Formula, Space group, Case, Theory, Remark, Sheet-normal dilatation [angstrom]
copper (Cu), Fm-3m, "cleavage fracture on a (100) plane decorated with Ge_Cu substitutional defects, 3.92 Ge per nm² or 1 per 4 primitive cells of the plane, neutral cell, cut between atomic planes 1.79 Å apart, with Ge in the crystal before cleaving", DFT-r2SCAN, estimated from the stress that remains, 0.11